{"formula": "α-Ti", "sg": "P63/mmc, #194", "case": "+2.4% (10-10) biaxial strain, out-of-plane dimension fixed", "xc": "DFT (r2SCAN)", "remark": "without LO-TO splitting", "top optical phonon [cm-1]": 147}